First-principles data

ZnGePAs (space group R3m) | N12 | average volume per atom 21.1 Å3/atom
beta-aluminum titanate, uniaxial strain ε = -2.4% along [010] | DFT (PBEsol) | lowest zone-center optical phonon frequency (negative if imaginary) 177.9 1/cm | one-third of the trace of the high-frequency dielectric tensor 4.156 | long-wavelength index of refraction (isotropic average) 2.038; vs measured: unstrained Al2TiO5 (orthorhombic, Cmcm): refractive index 2.04 (at 589 nm, greatest principal value)
rhombohedral I6RbSr2Tl (space group R3, no. 146) | optB88-vdW | calculated energy band gap 3.62 eV
monoclinic Au2CaGeSe2Te2 (space group C2, no. 5) | r2SCAN meta-GGA (remark: doubtful: the cells may differ in a second way, such as a distortion that only some of them made, so their differences needn't come from the stated change) | mass per unit volume 6.327 g/cm3 | unit-cell parameter a 13.76 angstrom | cell parameter along the b axis 5.774 angstrom | cell parameter along the c axis 6.824 angstrom | interaxial angle β in the conventional cell 117.1 degrees